First-principles data

Calculations on Zr3Cu4Si4 (Immm) with DFT (r2SCAN) yield an rms vibrational amplitude of Si in the a direction at 298 K of 0.067 Å, a root-mean-square displacement of silicon atoms along b at 298 K of 0.084 Å and a root-mean-square displacement of silicon along the c axis at 298 K of 0.070 Å.